DFT results

## (11-20) SnLaSbO6 surface [#149], film 8.0 angstroms in thickness
PBEsol results
ionization potential (IP): 6.9 eV

## MnYbSb2 [#129], neutral antimony monovacancy (8-fold site), supercell size: 32 atoms
LDA+U results
remark: doubtful; 4f moments left out
M_tot per cell: 0.166 μB
max. atomic spin moment ms: 4.153 μB

## (001) AuSr2 surface [#58], film 11.2 angstroms in thickness
SevenNet-l3i5 (machine-learned potential) results
specific surface energy: 0.3 J m-2

## Nb3TiC2Sn2 [#156], neutral titanium-on-niobium antisite (site 3 of 3), supercell size: 32 atoms
r2SCAN results
DOS near EF (about ±0.4 eV): 0.508 states/eV per atom

## (010) NbTa2AsP2 surface [#38], film 14.9 angstroms in thickness
HSE06 results
E_vac − EF: 4.2 eV

## GaAlIr2O8 [#44]
BLYP results
DOS near EF (about ±0.4 eV): 0.350 states/eV per atom

## (100) SnMgN2 surface [#33], film 14.8 angstroms in thickness
PET-OMat-S (machine-learned potential) results
specific surface energy: 1.5 J m-2

## (001) CuNi surface [#12], film 4.2 angstroms in thickness
PBEsol results
E_vac − EF: 4.7 eV